tetragonal Ca2OPo in P4/nmm by DFT (PBEsol) => average electron effective mass 0.31 m0
Mg4CdZnO6 in P-3m1 by WC => average electron effective mass 0.37 m0